Calculated properties

Task: estimate the LDA result for oxygen substituting for chlorine (OCl) (next to 1 Mg and 2 Mn) in a sheet of MnMg$_{2}$Cl$_{6}$ (1 out of 18).
Answer: net spin magnetisation per cell 14 μB and maximum atom-resolved spin moment 4.385 μB

Q: What does MS0 give for a neutral boron self-interstitial ($\mathrm{B_{i}}$) in monoclinic Sr$_{2}$H$_{3}$B$_{5}$O$_{11}$ (C2) (42 atoms per supercell)?
A: The net spin magnetisation per cell is 1 μB and the maximum atom-resolved spin moment is 0.307 μB.

Q: What does PBEsol give for a neutral In vacancy (site 1 of 4) in ScIn4GaN6 (Cm) (36-atom cell)?
A: The net spin magnetisation per cell is 3 μB and the maximum atom-resolved spin moment is 0.549 μB.

Task: estimate the HSE06 result for monoclinic Zn$_{4}$Cd$_{2}$Be$_{6}$Te$_{11}$Br (Cm) (near configuration) (remark: doubtful).
Answer: net spin magnetisation per cell 0.000 μB

Task: estimate the LDA result for sulfur substituting for oxygen (SO) (site 2 of 2) in orthorhombic CrO$_{2}$ (chromium(IV) oxide) (Pnma) (12.5% S substitution) (remark: doubtful: the k-mesh, or the interpolation on it, may be too coarse).
Answer: net spin magnetisation per cell 8.178 μB

Task: estimate the PBEsol result for arsenic substituting for selenium (AsSe) (site 1 of 2) in orthorhombic ordered HgS$_{0.25}$Se$_{0.75}$ (Pmn2$_{1}$) (1 out of 12) (remark: doubtful).
Answer: net spin magnetisation per cell 0.487 μB and maximum atom-resolved spin moment 0.070 μB

Q: What does PBEsol give for a neutral vacancy on the yttrium sublattice (VY) in rhombohedral Tl$_{2}$YNaCl$_{6}$ (R$\bar{3}$) (40 atoms per supercell)?
A: The net spin magnetisation per cell is 1 μB and the maximum atom-resolved spin moment is 0.251 μB.

Task: estimate the vdW-DF-cx result for sulfur substituting for bromine (SBr) (next to 6 K) in trigonal K$_{2}$CsBr$_{3}$ (P$\bar{3}$m1) (1 out of 12).
Answer: net spin magnetisation per cell 1 μB and maximum atom-resolved spin moment 0.918 μB